Calculated properties

With PET-MAD-S 1.6 (machine-learned potential), we obtain for RuPb2 (No. 140) a mean atomic volume of 22.1 Å³ per atom.

With r²SCAN+rVV10, we obtain for ordered Sn0.5Ge0.125Si0.375 (No. 8) (remark: doubtful) a conduction-band effective mass of 0.13 mₑ.

With MACE-MPA-0 (machine-learned potential), we obtain for LaIr2In2 (No. 139) a mean atomic volume of 23.0 Å³ per atom.

Calculations on PbP (No. 160) with rVV10 yield a mean atomic volume of 29.7 Å³ per atom.

With SevenNet-0 (machine-learned potential), we obtain for PbCd5Se6 (R3) a K0 of 39 GPa.

Calculations on LiZrNO (No. 59) with HSE06 yield a formation energy per atom of -2.25 eV per atom.

With r2SCAN, we obtain for IrRhZnSi (No. 216) a theoretical density of 12.46 g/cc, an avg. NN distance rNN of 2.562 angstrom, a lattice parameter a of 5.917 angstrom and a ⟨d⟩ from the Si site to its 8 NNs of 2.562 angstrom.

With HSE06, we obtain for KMg4Sb3 (No. 166) (+3% biaxial strain in the (0001) plane, other dimensions held) a theoretical smallest direct gap of 1.093 eV, an E_strained − E_unstrained of 14.90 meV/atom and an average in-plane stress (tensile positive) of 2.431 GPa.

With SevenNet-l3i5 (machine-learned potential), we obtain for Ti4NbV3Si4 (No. 121) (remark: without LO-TO splitting) a highest Γ-point phonon frequency of 397 cm^-1.

Calculations on Ca2Co3Au (No. 166) (+2% biaxial strain in the (10-10) plane) with HSE06 yield a magnetization M of 0.74 μ_B/atom.

With SCAN+rVV10, we obtain for Ir8CoRu (No. 83) a mean atomic volume of 13.2 Å³ per atom.

With HSE06, we obtain for LuGeS (No. 129) a mean atomic volume of 19.9 Å³ per atom.

With HSE06, we obtain for Ba3SrAsBiO (No. 44) a theoretical density of 5.591 g/cc, an avg. NN distance rNN of 2.929 angstrom, a lattice parameter a of 5.071 angstrom, a b of 5.125 angstrom, a unit-cell parameter c of 18.27 angstrom and a mean nearest-neighbour distance of Sr of 2.550 angstrom.

Calculations on SrMgCu2 (R-3m) with r²SCAN+SOC yield a formation energy per atom of -0.05 eV per atom.

With LDA, we obtain for Cd2Au3Si (No. 166) a K0 of 139 GPa.

With BEEF-vdW, we obtain for LiTlZrF6 (No. 149) (-3% biaxial strain in the (0001) plane) an E_strained − E_unstrained of 6.387 meV/atom and an average in-plane stress (tensile positive) of -1.661 GPa.

Calculations on Ba2AuIn3 (No. 8) (at 8 GPa) with PBEsol yield an average DOS within approximately ±0.2 eV of the Fermi level of 0.641 states/eV per atom.

Calculations on HfGe2SiO8 (No. 119) with PBEsol (remark: doubtful) yield an average κL at 300 K of 1.930 W/(m K), a phonon thermal conductivity perpendicular to the c-axis at 300 K of 1.827 W/(m K) and an average κL at 300 K (isotopically pure) of 1.932 W/(m K).

Calculations on ordered Hf0.5Zr0.5SeTe (No. 156) with rVV10 yield an elastic tensor component C33 of 41.00 GPa, an elastic tensor component C44 of 11.44 GPa and a Poisson's ratio from the Hill-averaged bulk and shear moduli of 0.245.

With LDA+SOC, we obtain for Ta2Nb2MoP5 (No. 187) an average DOS within approximately ±0.2 eV of the Fermi level of 0.274 states/eV per atom.

Calculations on Ir2AlGa (Fm-3m) with HSE06 yield a mean atomic volume of 13.5 Å³ per atom.

Calculations on Pd3Cu5 (No. 65) (+1.6% uniaxial strain along [001]) with r2SCAN (remark: without LO-TO splitting) yield a highest Γ-point phonon frequency of 242 cm^-1.

With LDA, we obtain for MoTeS4 (No. 10) (+2% biaxial strain in the (100) plane) a magnetization M of 0.19 μ_B/atom.

With r2SCAN, we obtain for Ca2Ag2Al (Immm) a lowest ω_opt(Γ) (< 0 if imaginary) of 86.80 cm^-1.

Calculations on SrCuTeF (No. 129) (+2.4% uniaxial strain along [100]) with PBEsol (remark: doubtful) yield an average ε∞ of 6.959 and a long-wavelength refractive index n∞ averaged over polarisation directions of 2.638.

Calculations on Ti5MoN6 (No. 189) with optB88-vdW yield a theoretical E_gap of 0.00 eV.

Calculations on RuAg4 (R-3m) (on the lattice of RuPt4) with MACE-MPA-0 (machine-learned potential) yield a lowest ω_opt(Γ) (< 0 if imaginary) of 54.98 cm^-1.

With HISS, we obtain for Mo2AlSb3 (No. 115) (on the lattice of Nb2AlSb3) an average DOS within approximately ±0.2 eV of the Fermi level of 0.620 states/eV per atom.

Calculations on Cs2RbAuC4N4 (No. 9) with r2SCAN yield an average ε∞ of 2.545 and a long-wavelength refractive index n∞ averaged over polarisation directions of 1.595.

With rVV10, we obtain for Al2PbBr6 (No. 146) a lowest ω_opt(Γ) (< 0 if imaginary) of 29.02 cm^-1.

With HSE06, we obtain for V3PtN (No. 47) a theoretical E_gap of 0.00 eV.

Calculations on AuIn2Ga (R3m) with MS-PBEl yield an average DOS within approximately ±0.2 eV of the Fermi level of 0.339 states/eV per atom and a ⟨vF⟩ of 11.17 10⁵ m/s.